Simulation summary

At the DFT-PBE level, InMg4Ca4Ba (P4/m) shows a density of 2.60 g/cm³, an energy above competing phases of 36 meV/atom, a cohesive energy of 1.94 eV/atom and a states at Fermi level of 0.79 per eV per atom. At the DFT-PBE level, MgAu3Ga2 (P-3m1) shows a calculated band gap of 0.00 eV. According to r2SCAN+U, Cs8Mn3F16 (P4/mmm) has a volume of 21.2 Å³ per atom. According to vdW-DF-cx, Ru4SbTe7 (R3) has a density of 8.97 g/cm³, an energy above competing phases of 55 meV/atom and a states at Fermi level of 0.62 per eV per atom. At the DFT-PBE level, Nb3Ti (P4/mmm) shows a volume of 17.9 Å³ per atom. According to r2SCAN+rVV10, from the elastic constants, Sc3CNF2 (P2_1/m) has a longitudinal sound speed of a polycrystal of 6.20 km/s, a shear sound speed of a polycrystal of 3.65 km/s and a Debye temperature from the elastic constants of 442 K. According to r2SCAN+U, CoRbO2 (Pbca) has a volume of 16.4 Å³ per atom. According to DD-r2SCANH, SiPN3 (Cc) has an excess of the least direct gap over the band gap by DD-r2SCANH of 0.08 eV. According to DFT-r2SCAN, Sc3CoNi2Sb3 (Imm2) has a magnetic moment of 0.00 μB per atom. According to DFT-r2SCAN, Ta3B4 (Immm) has a density of 13.49 g/cm³, an energy above competing phases of 0 meV/atom, a cohesive energy of 7.77 eV/atom and a states at Fermi level of 0.24 per eV per atom. Measurements on it find a density of 13.6 g/cm³ (Nb3B4 type, X-ray). According to DFT-r2SCAN, TlK3Cs2O4 (P2_1/m) has a volume of 23.0 Å³ per atom. According to DFT-r2SCAN, BeNaBO3 (P-1) has a formation energy of -2.60 eV per atom. At the DD-r2SCANH with spin-orbit coupling level, KPSe2S (Immm) shows a calculated band gap of 2.52 eV. According to DFT-r2SCAN, Cu5KS4 (Amm2) (without spin polarization) has a volume of 17.9 Å³ per atom. At the DFT-HSE06 level, ZnCuCsSe2 (I-4m2) shows a calculated least direct gap of 2.04 eV and a density of 5.45 g/cm³. At the DFT-HSE06 level, Al2ClF5 (Cmcm) shows a calculated band gap of 5.40 eV. According to r2SCAN+U, VNiSiO5 (Cc) has a calculated least direct gap of 1.24 eV. According to r2SCAN+U, TiAgKF7 (P2_1) has a calculated band gap of 0.94 eV. According to DFT-PBE, ScMgCu2Se4 (I-42m) has a magnetic moment of 0.00 μB per atom. According to DFT-PBE, Hf3Y2Lu2O12 (P-1) has a volume of 13.2 Å³ per atom. According to r2SCAN+rVV10, ScBr3 (R-3c) has a magnetic moment of 0.00 μB per atom. At the r2SCAN with independent particles and G0W0's gap, at long wavelengths level, AlBa2H7 (C2/c) (gap: G0W0, wavelength: 589, thickness: 500) shows a long-wave refractive index by independent particles of 1.88 and a long-wave birefringence by independent particles of 0.029. At the r2SCAN+U level, MgCoO2 (R-3m) shows a formation energy of -2.14 eV per atom. At the r2SCAN+rVV10 level, AlNaGeO4 (P2/m) shows a calculated band gap of 4.20 eV. At the DFT-HSE06 level, CaRb2SiS4 (I-42m) shows a calculated band gap of 4.32 eV. According to DFT-PBE, PbLi2O3 (C2/c) has a magnetic moment of 0.00 μB per atom. According to PBE0, BaZn(CO3)2 (R-3c) has a magnetic moment of 0.00 μB per atom. At the DFT-PBE level, CsMn2SnO6 (Pm) shows a density of 4.36 g/cm³, an energy above competing phases of 42 meV/atom and a cohesive energy of 4.71 eV/atom. At the BEEF-vdW level, L21 AlCrMn2 shows a formation energy of -0.16 eV per atom. According to DFT-r2SCAN, TiAcLiO4 (P4/nmm) has a density of 6.40 g/cm³ and a cohesive energy of 6.31 eV/atom. At the DFT-r2SCAN level, Al4Tc (Cm) shows a bulk modulus of 135 GPa, a shear modulus of 80 GPa and a Young's modulus of 201 GPa. According to r2SCAN+U, MnF4 (P-42_1m) has a calculated least direct gap of 2.75 eV.